Calculated properties

1. orthorhombic Na2CuSbS4 (space group Amm2, No. 38), -1.5% biaxial strain in the (001) plane: r²SCAN longest Cu bond length in the first coordination shell 2.429 angstrom, ε_zz (z normal to the (001) plane) 2.031 %
2. CoCu4Al7 (space group Cmm2): r²SCAN longest Cu bond length in the first coordination shell 2.619 angstrom
3. orthorhombic TaW3Cu2 (space group Cmmm, No. 65), +3% uniaxial strain along [010]: r²SCAN longest Cu bond length in the first coordination shell 3.214 angstrom, average transverse strain -0.787 %
4. monoclinic CaCuO2 (space group P2_1/m, No. 11), at 2 GPa: r²SCAN longest Cu bond length in the first coordination shell 1.865 angstrom, relative volume change -2.337 %
5. triclinic CuAs2O6 (space group P-1, No. 2), -1.6% uniaxial strain along [010]: HSE06+D3 longest Cu bond length in the first coordination shell 2.001 angstrom, average transverse strain 0.463 %
6. monoclinic CuPtCo2O4 (space group P2/c, No. 13), at 6 GPa: r²SCAN longest Cu bond length in the first coordination shell 1.908 angstrom, relative volume change -2.581 %
7. orthorhombic Ru6Ag6CuNi3 (space group Fmm2, No. 42): r²SCAN longest Cu bond length in the first coordination shell 2.966 angstrom
8. monoclinic Hf5Zr3Pt2Cu2 (space group Cm, No. 8), at 1.5 GPa: r²SCAN longest Cu bond length in the first coordination shell 3.249 angstrom, relative volume change -1.057 %
9. triclinic Cu2ZnGeS3Te (space group P1, No. 1), at 2 GPa: HSE longest Cu bond length in the first coordination shell 2.573 angstrom, relative volume change -2.756 %
10. CuNiSbS3 (space group P212121): r²SCAN longest Cu bond length in the first coordination shell 2.279 angstrom
11. orthorhombic CrCu3 (space group Pmmn, No. 59), +2% biaxial strain in the (001) plane: GGA-PBEsol longest Cu bond length in the first coordination shell 2.700 angstrom, ε_zz (z normal to the (001) plane) -1.750 %
12. orthorhombic ZrCuAl (space group Imma, No. 74), -1.5% uniaxial strain along [010]: r²SCAN longest Cu bond length in the first coordination shell 2.570 angstrom, average transverse strain 0.306 %